According to r2SCAN meta-GGA, AmF8Ra2 [C2/m, #12] has a net moment of 0.5 μB/atom.
According to r2SCAN+rVV10, La7Fe2Bi3 [Cmmm] has a net moment of 0.0 μB/atom.
At the r2SCAN+U level, AuCuNiO4 [Imma, #74] shows a net moment of 0.3 μB/atom.
According to r2SCAN meta-GGA, YbMo6Se8 [R-3] has a net moment of 0.0 μB/atom.
At the r2SCAN meta-GGA level, Cr4FeTi9 [P63/mmc, #194] shows a net moment of 0.2 μB/atom.
At the r2SCAN+U level, F9O3Ti4 [C2, #5] shows a net moment of 0.1 μB/atom.
At the r2SCAN meta-GGA level, F8K2P [C2/m, #12] shows a net moment of 0.1 μB/atom.
At the r2SCAN meta-GGA level, TlCoMnSe3 [P21/m] shows a net moment of 0.0 μB/atom.